With DFT-PBEsol, we obtain for Mg substituting for In (next to 2 As and 2 Sb) in In3Al3As4Sb2 (space group P2) (1 in 6) (remark: doubtful) a substitutional energy of -0.02 eV. Calculations on ordered ZnSn0.5Ge0.5O3 (space group R3) with DFT-r2SCAN yield a ΔEf of -1.75 eV atom⁻¹.